CsTiSe2 in C2/c, -1% (100) biaxial strain
functional: hybrid DFT (HSE06)
maximum site-projected spin moment: 0.902 μB
energy relative to the unstrained structure: 1.006 meV per atom
average in-plane stress (tensile positive): -0.368 GPa

TiRhCoGe in R3m
functional: MS1
maximum site-projected spin moment: 1.564 μB

Sr2Fe2Ti4O13 in C2/m
functional: PBE+U
maximum site-projected spin moment: 4.260 μB

FeCSi in C2/m, ↑↓↑↓ spin stacking of (010) planes
functional: TM
maximum site-projected spin moment: 0.631 μB

Li2EuGeS4 in I-42m
functional: DFT (r2SCAN)
maximum site-projected spin moment: 6.544 μB

Ni2CoGaO6 in R3, +2% biaxial strain in the (0001) plane
functional: DFT (r2SCAN)
maximum site-projected spin moment: 1.454 μB
energy relative to the unstrained structure: 9.134 meV per atom
average in-plane stress (tensile positive): 8.204 GPa

MnAs2O6 in P-31m, spin spiral, turn angle 120°
functional: hybrid DFT (HSE06)
maximum site-projected spin moment: 4.619 μB
E − E(FM start): -5.429 meV per Mn atom

CrO in P42/mmc, -2.4% biaxial strain in the (001) plane, other dimensions held
functional: DFT (r2SCAN)
maximum site-projected spin moment: 3.343 μB
energy relative to the unstrained structure: 13.28 meV per atom
average in-plane stress (tensile positive): -7.434 GPa